DFT results

compound	symmetry	method	size of the longitudinal piezoelectric coefficient d along c [pC/N]
metaboric acid	P21, #4	r2SCAN, for one domain at 0 K	0.0